| formula | space group | functional | result |
|---|---|---|---|
| trigonal ScInWO6 | P-31c, No. 163 | r2SCAN | average Bader charge of Sc 2.10 e; average Bader charge of In 2.07 e; average Bader charge of W 3.14 e; average Bader charge of O -1.22 e |
| tetragonal CaPdCuSi2 | I-4m2, No. 119 | r2SCAN | average Bader charge of Ca 1.40 e; average Bader charge of Pd -0.93 e; average Bader charge of Cu -0.20 e; average Bader charge of Si -0.14 e |
| monoclinic AuIn2PuO8 | C2/m, No. 12 | r2SCAN+U | average Bader charge of Au 1.26 e; average Bader charge of In 2.03 e; average Bader charge of Pu 2.82 e; average Bader charge of O -1.02 e |
| SrCuMg(PO4)2 | P-1 | r2SCAN+U | average Bader charge of Sr 1.71 e; average Bader charge of Cu 1.29 e; average Bader charge of Mg 1.78 e; average Bader charge of P 3.87 e; average Bader charge of O -1.56 e |
| trigonal Cs3RbAu6S5 | P31m, No. 157 | r2SCAN+rVV10 | average Bader charge of Cs 0.81 e; average Bader charge of Rb 0.84 e; average Bader charge of Au -0.03 e; average Bader charge of S -0.63 e |
| monoclinic TlCdGeBr5 | C2/c, No. 15 | r2SCAN+rVV10 | average Bader charge of Tl 0.73 e; average Bader charge of Cd 1.03 e; average Bader charge of Ge 1.03 e; average Bader charge of Br -0.56 e |
| rhombohedral PdZr3S6 | R-3, No. 148 | r2SCAN | average Bader charge of Pd 0.31 e; average Bader charge of Zr 2.10 e; average Bader charge of S -1.10 e |
| orthorhombic Ba3SiO | Imma, No. 74 | r2SCAN+rVV10 | average Bader charge of Ba 1.22 e; average Bader charge of Si -2.16 e; average Bader charge of O -1.48 e |